Computed values

Formula	Case	Method	Deformation energy of the surface [eV]	Adsorbate deformation energy [eV]	Adsorbate-surface interaction energy E_int at the adsorbed geometry [eV]	Nonlocal correlation contribution to the adsorption energy (dispersion) [eV]	Adsorption ΔZPE [eV]	Highest harmonic vibrational frequency of the adsorbate [1/cm]
SbBr3 adsorbed on hydroxylated α-Al2O3(0001), with 15.3 bridging OH per nm²	coverage 0.73 per nm², intact	r2SCAN+rVV10	1.39	1.44	-4.14	-0.53	0.01	198